Simulation summary

PET-OMAD-S (machine-learned potential) run on As2Ga3In3N4 (Cm, No. 8), neutral In-on-Ga antisite defect (next to 4 N), 36-atom supercell, referenced to the pure elements finished: ΔE_f = -0.01 eV
vdW-DF2 run on AlC2Nb2W (P63mc, No. 186), neutral W-on-Al antisite defect, 48-atom supercell, referenced to the pure elements (remark: doubtful: it includes the strain energy of another functional's geometry) finished: ΔE_f = 1.79 eV
r2SCAN run on MoNTi (P4/nmm, No. 129), neutral N vacancy, 24-atom supercell, referenced to the pure elements finished: ΔE_f = 3.09 eV
r2SCAN+D3(BJ) run on ZrSnS3Te (P3m1), neutral Li interstitial, 24-atom cell, from the pure elements finished: ΔE_f = -1.71 eV
PBEsol run on AgCdKS2 (P2/c, No. 13), neutral native S interstitial, 30-atom supercell, referenced to the pure elements finished: ΔE_f = 0.63 eV
r2SCAN run on IrTi3 (Immm, No. 71), neutral Ir vacancy, titanium-rich, 36 atoms/cell finished: ΔE_f = 1.37 eV
SevenNet-l3i5 (machine-learned potential) run on ZrPd14Sn (P4/mmm), neutral O interstitial, 32-atom cell, from the pure elements finished: ΔE_f = -0.12 eV
LDA run on Ga5Al2P4Sb3 (Cm), neutral Ga-on-P antisite (site 1 of 4), 42-atom cell, from the pure elements (remark: doubtful: it includes the strain energy of another functional's geometry) finished: ΔE_f = 1.87 eV
LDA run on F6NbV (Fm-3m, No. 225), neutral vanadium vacancy, 32-atom supercell, referenced to the pure elements (remark: not the ground state; doubtful: it includes the strain energy of another functional's geometry) finished: ΔE_f = 0.10 eV
PBEsol run on Li2YScSe4 (P2/m), neutral Y-on-Li antisite (site 2 of 2), 32-atom cell, from the pure elements finished: ΔE_f = -0.89 eV
PBEsol run on CrIr2Zn (P4/mmm), neutral Zn-on-Cr antisite, 32-atom cell, from the pure elements finished: ΔE_f = 1.10 eV
r2SCAN+rVV10 run on Co2Ge2NbV (Pm, No. 6), neutral Nb-on-vanadium antisite defect (site 2 of 4), 48-atom supercell, referenced to the pure elements finished: ΔE_f = -0.42 eV
LDA run on LaRuGe (P4/nmm), neutral Ru vacancy, 24-atom cell, from the pure elements (remark: doubtful: it includes the strain energy of another functional's geometry) finished: ΔE_f = 1.54 eV
MACE-MPA-0 (machine-learned potential) run on CdMg3O7Zn3 (R3m, No. 160), neutral Mg vacancy (site 1 of 3), 42-atom supercell, referenced to the pure elements finished: ΔE_f = 7.04 eV
r2SCAN run on AsPd2Sc5 (Fmmm, No. 69), neutral As vacancy, 32-atom supercell, referenced to the pure elements finished: ΔE_f = 4.25 eV
vdW-DF2 run on CSc3 (R-3m, No. 166), neutral Sc vacancy (3-fold site), scandium-rich, 36 atoms/cell (remark: doubtful: it includes the strain energy of another functional's geometry) finished: ΔE_f = 3.17 eV
N12 run on Cu5Mg (R32, No. 155), neutral Cu vacancy (next to 10 Cu and 2 Mg), magnesium-rich, 24 atoms/cell (remark: doubtful: it includes the strain energy of another functional's geometry) finished: ΔE_f = 1.17 eV
r2SCAN+rVV10 run on H6Cu3NiO6Cl2 (R-3m), neutral O interstitial, 36-atom cell, from the pure elements (remark: doubtful: it includes the strain energy of another functional's geometry) finished: ΔE_f = 1.08 eV
PBEsol run on CoRhSi2Sr2 (P-4m2, No. 115), neutral Co-on-Si antisite defect, 24-atom supercell, referenced to the pure elements finished: ΔE_f = 3.30 eV
PET-MAD-S 1.6 (machine-learned potential) run on Ag4BaLa3 (P4/mmm, No. 123), neutral La-on-Ba antisite defect, 32-atom supercell, referenced to the pure elements finished: ΔE_f = -0.28 eV
r2SCAN+D3(BJ)-ATM run on Ag5Pt (P4/mmm, No. 123), neutral Pt vacancy, platinum-rich, 24 atoms/cell finished: ΔE_f = 0.93 eV
HSE06 run on Cd5MgS2Te4 (P1, No. 1), neutral Te vacancy (site 2 of 4), 24-atom supercell, referenced to the pure elements (remark: doubtful: it includes the strain energy of another functional's geometry) finished: ΔE_f = 2.36 eV
r2SCAN+D3(BJ)-ATM run on Si2Ti3 (P4/mbm, No. 127), neutral Ti vacancy (6-fold site), titanium-rich, 30 atoms/cell finished: ΔE_f = 3.90 eV
PET-OMAD-S (machine-learned potential) run on Ba2Pt3 (C2/c), neutral Pt vacancy (site 2 of 2), 30-atom cell, Ba-rich finished: ΔE_f = 0.51 eV
HSE06 run on InGaAl3N5 (Imm2), neutral Ga-on-In antisite, 50-atom cell, from the pure elements finished: ΔE_f = -1.47 eV
r2SCAN+D3(BJ) run on In6Mg6Sr (C2/m, No. 12), neutral Mg vacancy (site 2 of 2), 26-atom supercell, referenced to the pure elements finished: ΔE_f = 0.77 eV
SCAN run on K2PbZrSe4 (P2/m), neutral Se interstitial, 32-atom cell, from the pure elements (remark: doubtful: it includes the strain energy of another functional's geometry) finished: ΔE_f = 1.18 eV
PBEsol run on AsMnRu2 (P4/mmm, No. 123), neutral interstitial H atom, 32-atom supercell, referenced to the pure elements finished: ΔE_f = 0.52 eV
PBEsol run on C3NbTaV (P3m1, No. 156), neutral Ta vacancy (site 2 of 2), 48-atom supercell, referenced to the pure elements finished: ΔE_f = 4.48 eV
mBEEF run on Al7InN8 (Pm, No. 6), neutral N vacancy (site 3 of 8), 32-atom supercell, referenced to the pure elements (remark: doubtful: it includes the strain energy of another functional's geometry) finished: ΔE_f = 4.53 eV
BLYP run on Ta2Pt9Al (P4/mmm), neutral Ta vacancy, 24-atom cell, from the pure elements (remark: doubtful: it includes the strain energy of another functional's geometry) finished: ΔE_f = 0.01 eV
r2SCAN run on Cd2STe (P3m1, No. 156), neutral Te-on-Cd antisite defect (site 4 of 6), 36-atom supercell, referenced to the pure elements finished: ΔE_f = 2.44 eV